Relaxed structures from a DFT study of the reaction O-SnBr3* + H2O → O-SnBr2(OH)* + HBr (co-reactant's ligand exchange; following O-H* + SnBr4 → O-SnBr3* + HBr; the grafted Sn is bonded to one O of the surface) on α-cristobalite SiO2(101) with 4.9 single silanols per nm²

They can include metastable forms, forms that only their symmetry keeps from distorting, and reference structures, such as a clean host or a free molecule. Many lattices were held, and may come from another functional. Learned potentials proposed many of the starting structures, and made any amorphous part.

A slab (3 Br, 15 H, 64 O, 32 Si and 1 Sn atoms), relaxed in r2SCAN+rVV10 with the first 40 atoms held:
115
Lattice="12.8567 0 0 -2.0524 12.6918 0 0 0 22.5" pbc="T T F"
H 7.08 2.814 6
H 3.353 5.987 6
H -0.375 9.16 6
H 8.755 12.333 6
H 1.73 0.184 6.474
H 10.859 3.357 6.474
H 7.132 6.53 6.474
H 3.405 9.703 6.474
O 5.86 1.102 7.332
O 2.133 4.275 7.332
O 11.262 7.448 7.332
O 7.535 10.621 7.332
Si 6.589 2.542 7.355
Si 2.862 5.715 7.355
Si -0.866 8.888 7.355
Si 8.264 12.061 7.355
Si 2.254 0.295 7.843
O 9.267 0.518 7.774
Si 11.383 3.467 7.843
O 5.539 3.691 7.774
Si 7.656 6.64 7.843
O 1.812 6.864 7.774
Si 3.929 9.813 7.843
O 10.941 10.037 7.774
O 0 2.816 7.898
O 9.129 5.989 7.898
O 5.402 9.162 7.898
O 1.675 12.335 7.898
Si 5.232 0.017 8.345
O 2.383 1.84 8.29
Si 1.505 3.19 8.345
O 11.512 5.013 8.29
Si 10.634 6.363 8.345
O 7.785 8.186 8.29
Si 6.907 9.536 8.345
O 4.058 11.358 8.29
O 7.806 2.577 8.414
O 4.078 5.75 8.414
O 0.351 8.923 8.414
O 9.481 12.096 8.414
Si 10.775 11.238 8.848
Si 9.108 1.72 8.854
O 10.409 2.677 8.865
Si 5.379 4.892 8.852
O 6.682 5.848 8.865
Si 1.651 8.065 8.855
O 2.953 9.022 8.866
O -0.773 12.188 8.868
O 5.246 0.642 9.837
O 1.527 3.829 9.824
O 10.67 7.009 9.821
O 6.932 10.18 9.822
O 10.524 10.663 10.336
O 8.932 1.151 10.357
O 5.191 4.318 10.352
O 1.467 7.492 10.358
O 0.112 2.127 11.241
O 9.226 5.315 11.208
O 5.465 8.508 11.215
Si 4.603 0.398 11.298
Si 0.866 3.562 11.266
Si 9.995 6.74 11.255
Si 6.258 9.923 11.26
O 1.739 11.684 11.255
O -0.169 4.755 11.607
O 8.958 7.93 11.59
O 5.244 11.126 11.61
O 3.598 1.614 11.656
Si 9.407 1.352 11.895
Si 5.679 4.535 11.883
Si 1.929 7.69 11.899
Si 11.035 10.832 11.859
O -0.352 10.18 11.997
O 10.882 0.745 12.142
O 7.152 3.925 12.125
O 3.408 7.099 12.155
O 9.526 2.917 12.283
O 5.792 6.102 12.255
O 2.02 9.254 12.302
Si 1.164 10.624 12.336
O -1.67 12.387 12.276
O 5.766 0.395 12.42
Si 12.436 1.094 12.383
O 2.032 3.604 12.385
Si 8.699 4.299 12.365
O 11.151 6.762 12.388
Si 4.959 7.479 12.368
O 7.419 9.921 12.388
Si -0.392 5.888 12.747
Si 8.733 9.049 12.741
O 8.351 0.572 12.833
Si 3.36 2.766 12.771
O 4.636 3.756 12.844
O 0.884 6.881 12.836
O 10.007 10.042 12.829
Si 5.047 12.237 12.78
O -0.178 1.781 13.842
O 8.921 5.022 13.813
O 5.204 8.177 13.822
O 1.29 11.345 13.779
H 6.12 8.172 14.139
H 0.733 1.752 14.172
O 2.977 2.134 14.22
H 9.823 4.97 14.164
O -0.747 5.174 14.168
O 8.393 8.313 14.155
H 4.9 10.558 14.25
O 4.849 11.522 14.22
H -0.374 4.298 14.329
H 8.703 7.404 14.261
H 3.589 1.541 14.671
Sn 1.19 10.761 15.629
Br 2.646 8.84 15.986
Br -1.156 10.237 16.071
Br 3.994 0.047 16.869

A slab (3 Br, 15 H, 64 O, 32 Si and 1 Sn atoms), relaxed in r2SCAN+rVV10 with the first 40 atoms held:
115
Lattice="12.8567 0 0 -2.0524 12.6918 0 0 0 22.5" pbc="T T F"
H 7.08 2.814 6
H 3.353 5.987 6
H -0.375 9.16 6
H 8.755 12.333 6
H 1.73 0.184 6.474
H 10.859 3.357 6.474
H 7.132 6.53 6.474
H 3.405 9.703 6.474
O 5.86 1.102 7.332
O 2.133 4.275 7.332
O 11.262 7.448 7.332
O 7.535 10.621 7.332
Si 6.589 2.542 7.355
Si 2.862 5.715 7.355
Si -0.866 8.888 7.355
Si 8.264 12.061 7.355
Si 2.254 0.295 7.843
O 9.267 0.518 7.774
Si 11.383 3.467 7.843
O 5.539 3.691 7.774
Si 7.656 6.64 7.843
O 1.812 6.864 7.774
Si 3.929 9.813 7.843
O 10.941 10.037 7.774
O 0 2.816 7.898
O 9.129 5.989 7.898
O 5.402 9.162 7.898
O 1.675 12.335 7.898
Si 5.232 0.017 8.345
O 2.383 1.84 8.29
Si 1.505 3.19 8.345
O 11.512 5.013 8.29
Si 10.634 6.363 8.345
O 7.785 8.186 8.29
Si 6.907 9.536 8.345
O 4.058 11.358 8.29
O 7.806 2.577 8.414
O 4.078 5.75 8.414
O 0.351 8.923 8.414
O 9.481 12.096 8.414
Si 10.775 11.238 8.848
Si 9.108 1.72 8.854
O 10.409 2.677 8.865
Si 5.379 4.892 8.852
O 6.681 5.848 8.866
Si 1.651 8.065 8.855
O 2.953 9.022 8.866
O -0.773 12.188 8.868
O 5.246 0.639 9.838
O 1.527 3.83 9.824
O 10.672 7.01 9.819
O 6.929 10.181 9.823
O 5.19 4.312 10.349
O 10.524 10.662 10.334
O 8.933 1.151 10.356
O 1.471 7.492 10.358
O 0.121 2.125 11.244
O 9.23 5.314 11.205
O 5.465 8.51 11.217
Si 4.608 0.401 11.301
Si 0.87 3.562 11.268
Si 9.998 6.739 11.253
Si 6.259 9.924 11.263
O 1.746 11.686 11.273
O -0.166 4.753 11.612
O 8.959 7.928 11.59
O 5.246 11.127 11.619
O 3.601 1.616 11.654
Si 9.414 1.352 11.892
Si 5.683 4.531 11.877
Si 1.934 7.687 11.9
Si 11.039 10.829 11.857
O -0.348 10.177 11.99
O 10.888 0.743 12.136
O 7.156 3.92 12.116
O 5.799 6.098 12.243
O 3.413 7.097 12.159
O 9.533 2.918 12.28
O 2.023 9.251 12.305
Si 1.165 10.62 12.342
O -1.664 12.383 12.274
O 5.774 0.407 12.42
Si 12.441 1.09 12.382
O 2.038 3.609 12.385
Si 8.702 4.297 12.36
O 11.153 6.762 12.385
Si 4.966 7.474 12.367
O 7.422 9.919 12.388
Si -0.39 5.889 12.748
Si 8.736 9.048 12.74
O 8.359 0.574 12.833
Si 3.364 2.767 12.771
O 4.641 3.756 12.842
O 0.887 6.88 12.835
O 10.011 10.04 12.826
Si 5.052 12.244 12.783
O -0.175 1.773 13.844
O 8.919 5.021 13.809
O 5.222 8.161 13.824
O 1.28 11.325 13.796
H 6.141 8.154 14.132
H 0.734 1.741 14.176
O 2.983 2.131 14.218
H 9.819 4.967 14.163
O -0.753 5.182 14.171
O 8.399 8.311 14.156
O 4.845 11.542 14.227
H -0.367 4.316 14.348
H 8.708 7.401 14.257
H 4.921 10.581 14.277
H 3.583 1.514 14.652
Sn 1.179 10.674 15.627
Br 2.782 8.874 15.983
Br -1.119 9.919 15.989
Br 1.704 12.679 16.937

A slab (3 Br, 15 H, 64 O, 32 Si and 1 Sn atoms), relaxed in r2SCAN+rVV10 with the first 40 atoms held:
115
Lattice="12.8567 0 0 -2.0524 12.6918 0 0 0 22.5" pbc="T T F"
H 7.08 2.814 6
H 3.353 5.987 6
H -0.375 9.16 6
H 8.755 12.333 6
H 1.73 0.184 6.474
H 10.859 3.357 6.474
H 7.132 6.53 6.474
H 3.405 9.703 6.474
O 5.86 1.102 7.332
O 2.133 4.275 7.332
O 11.262 7.448 7.332
O 7.535 10.621 7.332
Si 6.589 2.542 7.355
Si 2.862 5.715 7.355
Si -0.866 8.888 7.355
Si 8.264 12.061 7.355
Si 2.254 0.295 7.843
O 9.267 0.518 7.774
Si 11.383 3.467 7.843
O 5.539 3.691 7.774
Si 7.656 6.64 7.843
O 1.812 6.864 7.774
Si 3.929 9.813 7.843
O 10.941 10.037 7.774
O 0 2.816 7.898
O 9.129 5.989 7.898
O 5.402 9.162 7.898
O 1.675 12.335 7.898
Si 5.232 0.017 8.345
O 2.383 1.84 8.29
Si 1.505 3.19 8.345
O 11.512 5.013 8.29
Si 10.634 6.363 8.345
O 7.785 8.186 8.29
Si 6.907 9.536 8.345
O 4.058 11.358 8.29
O 7.806 2.577 8.414
O 4.078 5.75 8.414
O 0.351 8.923 8.414
O 9.481 12.096 8.414
Si 10.778 11.239 8.844
Si 9.109 1.72 8.85
O 10.409 2.678 8.865
Si 5.378 4.892 8.853
O 6.68 5.847 8.866
Si 1.648 8.064 8.851
O 2.953 9.019 8.867
O -0.772 12.191 8.867
O 5.26 0.639 9.84
O 1.546 3.842 9.816
O 10.645 7.008 9.826
O 6.937 10.157 9.834
O 8.945 1.132 10.347
O 5.185 4.311 10.349
O 1.429 7.486 10.344
O 10.551 10.661 10.331
O 0.14 2.127 11.21
Si 4.632 0.37 11.301
Si 0.893 3.561 11.258
O 9.231 5.336 11.261
Si 10.008 6.756 11.286
O 5.481 8.507 11.274
Si 6.296 9.907 11.291
O 1.802 11.639 11.254
O -0.147 4.741 11.612
O 5.287 11.123 11.632
O 3.612 1.565 11.677
O 8.991 7.953 11.659
Si 11.095 10.845 11.84
Si 9.461 1.352 11.868
Si 5.699 4.501 11.875
Si 1.947 7.641 11.869
O 3.423 7.014 12.029
O -0.302 10.166 11.976
O 10.931 0.728 12.108
O 7.169 3.87 12.075
O 9.573 2.916 12.236
O -1.588 12.404 12.234
O 5.815 6.063 12.269
O 2.071 9.2 12.299
Si 1.22 10.575 12.326
O 5.797 0.367 12.426
Si 12.483 1.089 12.351
O 2.062 3.583 12.374
Si 8.703 4.273 12.371
O 11.196 6.762 12.383
Si 4.953 7.421 12.362
O 7.456 9.915 12.415
O 8.419 0.575 12.834
Si 3.379 2.737 12.773
O 4.665 3.712 12.841
Si -0.366 5.872 12.755
O 0.924 6.849 12.84
Si 8.804 9.095 12.801
O 10.061 10.109 12.83
Si 5.104 12.258 12.774
O -0.146 1.773 13.815
O 1.359 11.279 13.778
O 8.833 4.906 13.858
O 5.184 7.991 13.866
H 0.765 1.756 14.148
H 4.802 8.844 14.099
O 2.984 2.118 14.226
H 9.725 5.065 14.193
O -0.712 5.159 14.176
O 4.91 11.549 14.23
H -0.399 4.255 14.304
O 8.698 8.48 14.292
H 8.002 7.834 14.454
H 3.584 1.51 14.672
H 5.66 11.591 14.829
Sn 1.202 10.654 15.611
Br 2.694 8.762 16.03
Br -1.129 10.041 15.978
Br 1.891 12.636 16.884

A slab (3 Br, 15 H, 64 O, 32 Si and 1 Sn atoms), relaxed in r2SCAN+rVV10 with the first 40 atoms held:
115
Lattice="12.8567 0 0 -2.0524 12.6918 0 0 0 22.5" pbc="T T F"
H 7.08 2.814 6
H 3.353 5.987 6
H -0.375 9.16 6
H 8.755 12.333 6
H 1.73 0.184 6.474
H 10.859 3.357 6.474
H 7.132 6.53 6.474
H 3.405 9.703 6.474
O 5.86 1.102 7.332
O 2.133 4.275 7.332
O 11.262 7.448 7.332
O 7.535 10.621 7.332
Si 6.589 2.542 7.355
Si 2.862 5.715 7.355
Si -0.866 8.888 7.355
Si 8.264 12.061 7.355
Si 2.254 0.294 7.843
O 9.266 0.518 7.774
Si 11.383 3.467 7.843
O 5.539 3.691 7.774
Si 7.656 6.64 7.843
O 1.812 6.864 7.774
Si 3.929 9.813 7.843
O 10.942 10.037 7.774
O 0 2.816 7.898
O 9.129 5.989 7.898
O 5.402 9.162 7.898
O 1.675 12.335 7.898
Si 5.232 0.017 8.345
O 2.383 1.84 8.29
Si 1.505 3.19 8.345
O 11.512 5.013 8.29
Si 10.634 6.363 8.345
O 7.785 8.186 8.29
Si 6.907 9.536 8.345
O 4.058 11.358 8.29
O 7.806 2.577 8.414
O 4.078 5.75 8.414
O 0.351 8.923 8.414
O 9.48 12.096 8.414
Si 10.775 11.238 8.848
Si 9.107 1.719 8.855
O 10.409 2.676 8.866
Si 5.379 4.893 8.852
O 6.681 5.848 8.866
Si 1.652 8.065 8.855
O 2.953 9.023 8.866
O -0.773 12.188 8.868
O 5.249 0.645 9.836
O 1.524 3.827 9.826
O 10.667 7.008 9.822
O 6.933 10.186 9.82
O 10.525 10.657 10.333
O 8.93 1.146 10.355
O 5.193 4.316 10.352
O 1.474 7.492 10.357
O 0.103 2.135 11.249
O 9.23 5.317 11.22
O 5.477 8.509 11.211
Si 4.603 0.403 11.295
Si 0.865 3.565 11.272
Si 9.997 6.743 11.259
Si 6.261 9.928 11.258
O 1.738 11.69 11.251
O 3.599 1.619 11.65
O -0.162 4.764 11.618
O 8.961 7.934 11.597
O 5.241 11.126 11.608
Si 9.408 1.345 11.892
Si 5.684 4.533 11.881
Si 1.941 7.696 11.896
Si 11.041 10.831 11.855
O -0.347 10.178 11.993
O 10.882 0.734 12.138
O 7.155 3.922 12.126
O 5.8 6.101 12.25
O 3.42 7.106 12.157
O 9.529 2.911 12.276
O 2.031 9.261 12.291
Si 1.168 10.626 12.33
O -1.663 12.388 12.259
O 5.764 0.401 12.419
Si 12.434 1.089 12.382
O 2.032 3.602 12.391
Si 8.704 4.292 12.369
O 11.156 6.771 12.389
Si 4.973 7.481 12.365
O 7.424 9.933 12.384
Si 8.735 9.059 12.742
O 8.351 0.567 12.832
Si 3.363 2.766 12.771
O 4.638 3.759 12.842
Si -0.384 5.903 12.751
O 0.893 6.893 12.835
O 10.014 10.046 12.829
Si 5.042 12.237 12.778
O -0.184 1.758 13.849
O 8.925 5.002 13.823
O 5.23 8.176 13.818
O 1.294 11.343 13.776
H 6.149 8.165 14.129
H 0.725 1.723 14.182
O 2.993 2.128 14.22
H 9.829 4.954 14.169
O -0.741 5.207 14.181
O 8.381 8.336 14.16
O 4.826 11.52 14.215
H 8.727 7.444 14.296
H 4.939 10.563 14.257
H -0.326 4.361 14.382
H 3.613 1.536 14.661
Sn 1.237 10.743 15.623
Br 2.675 8.805 15.956
Br -1.106 10.227 16.102
Br 4.055 0.021 16.866

A slab (3 Br, 17 H, 65 O, 32 Si and 1 Sn atoms), relaxed in r2SCAN+rVV10 with the first 40 atoms held:
118
Lattice="12.8567 0 0 -2.0524 12.6918 0 0 0 27.5" pbc="T T F"
H 7.08 2.814 6
H 3.353 5.987 6
H -0.375 9.16 6
H 8.755 12.333 6
H 1.73 0.184 6.474
H 10.859 3.357 6.474
H 7.132 6.53 6.474
H 3.405 9.703 6.474
O 5.86 1.102 7.332
O 2.133 4.275 7.332
O 11.262 7.448 7.332
O 7.535 10.621 7.332
Si 6.589 2.542 7.355
Si 2.862 5.715 7.355
Si -0.866 8.888 7.355
Si 8.264 12.061 7.355
Si 2.254 0.294 7.843
O 9.266 0.518 7.774
Si 11.383 3.467 7.843
O 5.539 3.691 7.774
Si 7.656 6.64 7.843
O 1.812 6.864 7.774
Si 3.929 9.813 7.843
O 10.942 10.037 7.774
O 0 2.816 7.898
O 9.129 5.989 7.898
O 5.402 9.162 7.898
O 1.675 12.335 7.898
Si 5.232 0.017 8.345
O 2.383 1.84 8.29
Si 1.505 3.19 8.345
O 11.512 5.013 8.29
Si 10.634 6.363 8.345
O 7.785 8.186 8.29
Si 6.907 9.536 8.345
O 4.058 11.358 8.29
O 7.806 2.577 8.414
O 4.078 5.75 8.414
O 0.351 8.923 8.414
O 9.48 12.096 8.414
Si 9.107 1.722 8.844
O 10.41 2.674 8.866
Si 5.379 4.892 8.853
O 6.679 5.852 8.865
Si 1.647 8.065 8.85
O 2.955 9.016 8.868
Si 10.776 11.236 8.853
O -0.774 12.188 8.868
O 5.261 0.653 9.832
O 1.544 3.811 9.833
O 10.688 7.016 9.817
O 6.905 10.16 9.838
O 8.914 1.138 10.337
O 1.431 7.481 10.341
O 10.541 10.652 10.339
O 5.21 4.31 10.351
O 9.271 5.3 11.186
O 1.854 11.605 11.219
Si 4.639 0.358 11.293
O 0.183 2.087 11.268
Si 0.932 3.521 11.295
Si 10.04 6.723 11.259
O 5.55 8.473 11.33
Si 6.325 9.894 11.318
O 9.002 7.9 11.624
O 3.606 1.527 11.702
O -0.119 4.695 11.654
O 5.298 11.076 11.729
Si 9.485 1.348 11.836
Si 11.11 10.788 11.85
Si 5.734 4.481 11.875
Si 1.954 7.632 11.863
O -0.269 10.144 11.925
O 10.938 0.679 12.002
O 3.432 7 12.009
O 7.22 3.879 12.072
O 9.628 2.906 12.225
Si 8.762 4.266 12.331
O 5.83 6.042 12.292
O 2.091 9.182 12.306
Si 1.245 10.567 12.31
O -1.608 12.338 12.282
O 5.83 0.39 12.396
Si 12.475 1.03 12.364
O 2.112 3.564 12.398
O 11.204 6.719 12.382
Si 4.95 7.389 12.376
O 7.527 9.932 12.394
O 8.438 0.61 12.825
Si 3.419 2.703 12.811
O 4.722 3.667 12.83
Si -0.346 5.848 12.768
O 0.94 6.828 12.834
Si 8.813 9.028 12.774
O 10.118 9.982 12.842
Si 5.132 12.293 12.77
O 1.376 11.303 13.729
O -0.243 1.702 13.837
O 8.968 4.957 13.794
O 4.962 8.011 13.889
H 9.866 4.91 14.156
O -0.71 5.173 14.205
O 8.449 8.325 14.192
O 3.102 2.122 14.284
H 5.828 8.141 14.298
O 4.996 11.646 14.276
H 0.374 1.275 14.448
H -0.284 4.335 14.42
H 8.796 7.44 14.353
H 3.73 1.551 14.739
H 3.434 9.045 14.883
H 3.939 10.528 14.88
H 5.179 12.237 15.015
O 3.307 9.903 15.324
Sn 1.266 10.811 15.619
Br -0.999 11.863 16.013
Br 0.666 8.497 16.235
Br 2.602 12.548 16.819

A slab (3 Br, 17 H, 65 O, 32 Si and 1 Sn atoms), relaxed in r2SCAN+rVV10 with the first 40 atoms held:
118
Lattice="12.8567 0 0 -2.0524 12.6918 0 0 0 27.5" pbc="T T F"
H 7.08 2.814 6
H 3.353 5.987 6
H -0.375 9.16 6
H 8.755 12.333 6
H 1.73 0.184 6.474
H 10.859 3.357 6.474
H 7.132 6.53 6.474
H 3.405 9.703 6.474
O 5.86 1.102 7.332
O 2.133 4.275 7.332
O 11.262 7.448 7.332
O 7.535 10.621 7.332
Si 6.589 2.542 7.355
Si 2.862 5.715 7.355
Si -0.866 8.888 7.355
Si 8.264 12.061 7.355
Si 2.254 0.294 7.843
O 9.266 0.518 7.774
Si 11.383 3.467 7.843
O 5.539 3.691 7.774
Si 7.656 6.64 7.843
O 1.812 6.864 7.774
Si 3.929 9.813 7.843
O 10.942 10.037 7.774
O 0 2.816 7.898
O 9.129 5.989 7.898
O 5.402 9.162 7.898
O 1.675 12.335 7.898
Si 5.232 0.017 8.345
O 2.383 1.84 8.29
Si 1.505 3.19 8.345
O 11.512 5.013 8.29
Si 10.634 6.363 8.345
O 7.785 8.186 8.29
Si 6.907 9.536 8.345
O 4.058 11.358 8.29
O 7.806 2.577 8.414
O 4.078 5.75 8.414
O 0.351 8.923 8.414
O 9.48 12.096 8.414
Si 9.11 1.722 8.848
Si 1.65 8.066 8.848
O 10.41 2.679 8.864
Si 5.379 4.891 8.852
O 6.678 5.851 8.865
O 2.954 9.021 8.869
Si 10.774 11.236 8.851
O -0.772 12.185 8.869
O 5.233 0.612 9.849
O 1.549 3.83 9.823
O 10.692 7.013 9.817
O 6.892 10.172 9.836
O 8.952 1.144 10.346
O 5.201 4.298 10.343
O 1.448 7.482 10.34
O 10.519 10.655 10.336
O 0.225 2.04 11.206
O 9.251 5.299 11.172
Si 4.643 0.364 11.333
Si 0.921 3.501 11.268
Si 10.036 6.712 11.254
O 5.53 8.492 11.314
Si 6.312 9.913 11.319
O 1.834 11.62 11.364
O -0.172 4.636 11.63
O 9.007 7.898 11.616
O 3.619 1.556 11.705
Si 11.092 10.779 11.844
O 5.296 11.086 11.768
Si 9.496 1.361 11.857
Si 5.73 4.482 11.863
Si 1.955 7.602 11.867
O -0.293 10.118 11.897
O 3.444 7.003 12.037
O 10.96 0.72 12.067
O 7.206 3.863 12.058
O 9.627 2.925 12.24
O 5.856 6.05 12.242
Si 8.743 4.271 12.325
O -1.603 12.323 12.29
O 5.847 0.412 12.407
Si 12.514 1.037 12.354
O 2.083 3.563 12.386
O 11.202 6.695 12.377
Si 4.972 7.39 12.36
O 2.053 9.146 12.357
O 7.522 9.924 12.386
Si 1.195 10.528 12.372
Si -0.362 5.796 12.746
O 8.453 0.612 12.824
Si 3.41 2.733 12.806
O 4.695 3.716 12.834
O 0.946 6.748 12.794
Si 8.803 9.018 12.767
O 10.105 9.978 12.846
Si 5.138 12.306 12.826
O -0.136 1.746 13.808
O 8.929 4.997 13.775
O 5.055 7.982 13.886
O 1.214 11.122 13.878
H 0.746 1.665 14.199
H 9.801 4.895 14.183
O -0.706 5.122 14.188
O 8.437 8.3 14.179
O 3.066 2.139 14.273
H 8.752 7.397 14.308
H 5.944 8.089 14.256
H -0.355 4.238 14.35
O 5.027 11.826 14.373
H 4.497 11.042 14.678
H 3.807 1.824 14.817
H 3.9 9.035 14.846
H 6.551 0.434 15.253
O 3.624 9.835 15.34
Sn 1.698 10.167 15.515
Br 0.402 8.124 15.817
Br 6.034 1.672 15.881
Br 1.392 11.737 17.339

A slab (3 Br, 17 H, 65 O, 32 Si and 1 Sn atoms), relaxed in r2SCAN+rVV10 with the first 40 atoms held:
118
Lattice="12.8567 0 0 -2.0524 12.6918 0 0 0 27.5" pbc="T T F"
H 7.08 2.814 6
H 3.353 5.987 6
H -0.375 9.16 6
H 8.755 12.333 6
H 1.73 0.184 6.474
H 10.859 3.357 6.474
H 7.132 6.53 6.474
H 3.405 9.703 6.474
O 5.86 1.102 7.332
O 2.133 4.275 7.332
O 11.262 7.448 7.332
O 7.535 10.621 7.332
Si 6.589 2.542 7.355
Si 2.862 5.715 7.355
Si -0.866 8.888 7.355
Si 8.264 12.061 7.355
Si 2.254 0.295 7.843
O 9.267 0.518 7.773
Si 11.383 3.467 7.843
O 5.539 3.691 7.773
Si 7.656 6.64 7.843
O 1.812 6.864 7.773
Si 3.929 9.813 7.843
O 10.941 10.037 7.773
O 0 2.816 7.898
O 9.129 5.989 7.898
O 5.402 9.162 7.898
O 1.675 12.335 7.898
Si 5.232 0.017 8.345
O 2.383 1.84 8.29
Si 1.505 3.19 8.345
O 11.512 5.013 8.29
Si 10.634 6.363 8.345
O 7.785 8.186 8.29
Si 6.907 9.536 8.345
O 4.058 11.358 8.29
O 7.806 2.577 8.414
O 4.078 5.75 8.414
O 0.351 8.923 8.414
O 9.481 12.096 8.414
Si 9.106 1.719 8.849
Si 10.774 11.236 8.847
O 10.41 2.673 8.867
Si 5.382 4.894 8.851
O 6.682 5.85 8.865
Si 1.651 8.066 8.855
O 2.955 9.021 8.866
O -0.775 12.19 8.869
O 5.259 0.659 9.827
O 1.521 3.788 9.849
O 10.673 7.012 9.819
O 6.921 10.187 9.823
O 8.913 1.128 10.34
O 10.513 10.646 10.324
O 5.212 4.317 10.351
O 1.471 7.487 10.354
O 9.312 5.264 11.212
O 5.541 8.458 11.22
O 1.799 11.636 11.198
Si 4.614 0.369 11.277
O 0.131 2.116 11.34
Si 0.907 3.538 11.319
Si 10.033 6.713 11.264
Si 6.297 9.888 11.277
O 8.964 7.866 11.629
O 3.591 1.563 11.656
O -0.113 4.735 11.682
O 5.253 11.053 11.688
Si 11.078 10.771 11.833
Si 9.441 1.3 11.86
Si 5.741 4.505 11.871
Si 1.978 7.68 11.884
O -0.3 10.136 11.892
O 10.901 0.638 12.049
O 7.218 3.894 12.079
O 3.456 7.067 12.09
O 9.59 2.855 12.265
O 5.837 6.062 12.286
O 2.08 9.238 12.293
Si 1.198 10.595 12.297
O -1.641 12.321 12.282
O 5.795 0.397 12.386
Si 12.439 1.009 12.385
O 2.092 3.558 12.427
Si 8.767 4.243 12.355
O 11.203 6.762 12.377
Si 4.998 7.44 12.366
O 7.478 9.911 12.381
O 8.392 0.532 12.822
Si 3.435 2.725 12.775
O 4.719 3.693 12.824
Si -0.34 5.911 12.778
O 0.957 6.867 12.84
Si 8.77 9.016 12.757
O 10.072 9.972 12.814
Si 5.063 12.239 12.768
O 1.295 11.368 13.698
O 8.976 4.932 13.816
O 5.187 8.151 13.82
O -0.186 1.66 13.865
H 9.878 4.899 14.168
O -0.735 5.276 14.225
H 6.082 8.117 14.19
O 8.396 8.34 14.189
O 3.307 2.077 14.272
O 4.791 11.644 14.268
H 8.818 7.503 14.414
H 4.86 10.69 14.407
H 2.421 1.804 14.549
H 12.631 1.057 14.617
H -0.148 4.62 14.611
H 4.313 0.809 15.086
H 3.421 12.418 15.177
Br -0.526 9.168 15.508
O 4.658 0.057 15.623
Sn 1.115 11.067 15.627
Br 1.632 0.104 16.593
Br 2.923 9.883 16.834

A slab (3 Br, 17 H, 65 O, 32 Si and 1 Sn atoms), relaxed in r2SCAN+rVV10 with the first 40 atoms held:
118
Lattice="12.8567 0 0 -2.0524 12.6918 0 0 0 27.5" pbc="T T F"
H 7.08 2.814 6
H 3.353 5.987 6
H -0.375 9.16 6
H 8.755 12.333 6
H 1.73 0.184 6.474
H 10.859 3.357 6.474
H 7.132 6.53 6.474
H 3.405 9.703 6.474
O 5.86 1.102 7.332
O 2.133 4.275 7.332
O 11.262 7.448 7.332
O 7.535 10.621 7.332
Si 6.589 2.542 7.355
Si 2.862 5.715 7.355
Si -0.866 8.888 7.355
Si 8.264 12.061 7.355
Si 2.254 0.295 7.843
O 9.267 0.518 7.773
Si 11.383 3.467 7.843
O 5.539 3.691 7.773
Si 7.656 6.64 7.843
O 1.812 6.864 7.773
Si 3.929 9.813 7.843
O 10.941 10.037 7.773
O 0 2.816 7.898
O 9.129 5.989 7.898
O 5.402 9.162 7.898
O 1.675 12.335 7.898
Si 5.232 0.017 8.345
O 2.383 1.84 8.29
Si 1.505 3.19 8.345
O 11.512 5.013 8.29
Si 10.634 6.363 8.345
O 7.785 8.186 8.29
Si 6.907 9.536 8.345
O 4.058 11.358 8.29
O 7.806 2.577 8.414
O 4.078 5.75 8.414
O 0.351 8.923 8.414
O 9.481 12.096 8.414
Si 9.107 1.722 8.844
Si 1.648 8.065 8.849
O 10.409 2.675 8.865
Si 5.38 4.892 8.852
O 6.679 5.852 8.865
O 2.956 9.016 8.869
Si 10.777 11.236 8.852
O -0.773 12.188 8.868
O 5.26 0.652 9.833
O 1.544 3.814 9.832
O 10.686 7.016 9.817
O 6.904 10.159 9.839
O 8.916 1.14 10.337
O 1.425 7.481 10.339
O 10.544 10.652 10.339
O 5.212 4.31 10.35
O 9.263 5.308 11.191
O 1.848 11.608 11.221
Si 4.635 0.36 11.293
O 0.175 2.093 11.265
Si 0.928 3.526 11.293
Si 10.035 6.729 11.258
O 5.542 8.476 11.33
Si 6.319 9.896 11.317
O -0.122 4.702 11.648
O 9 7.909 11.621
O 3.602 1.53 11.698
O 5.293 11.081 11.725
Si 9.484 1.354 11.836
Si 5.73 4.483 11.876
Si 1.947 7.634 11.861
O -0.273 10.147 11.935
Si 11.108 10.794 11.851
O 10.935 0.685 12.012
O 3.425 6.999 12.007
O 7.215 3.884 12.082
O 9.626 2.913 12.223
Si 8.758 4.272 12.335
O 5.823 6.044 12.293
O 2.087 9.184 12.303
Si 1.242 10.57 12.314
O -1.609 12.346 12.278
O 5.826 0.391 12.397
Si 12.474 1.037 12.365
O 2.106 3.566 12.398
O 11.198 6.724 12.381
Si 4.941 7.39 12.374
O 7.518 9.934 12.396
O 8.433 0.616 12.822
Si 3.414 2.704 12.808
O 4.715 3.67 12.829
Si -0.351 5.852 12.765
O 0.934 6.833 12.834
Si 8.809 9.034 12.772
O 10.111 9.992 12.842
Si 5.129 12.296 12.769
O 1.38 11.301 13.735
O -0.239 1.714 13.836
O 8.969 4.956 13.8
O 4.952 8.011 13.887
H 9.872 4.914 14.151
O -0.72 5.171 14.199
O 8.45 8.327 14.19
O 3.094 2.119 14.281
H 8.792 7.439 14.342
H 5.818 8.15 14.293
O 5.001 11.648 14.274
H 0.4 1.307 14.438
H -0.296 4.331 14.409
H 3.719 1.541 14.73
H 3.449 9.042 14.873
H 3.948 10.528 14.882
H 5.199 12.236 15.011
O 3.317 9.897 15.32
Sn 1.28 10.802 15.624
Br -0.984 11.853 16.027
Br 0.686 8.487 16.247
Br 2.62 12.54 16.817
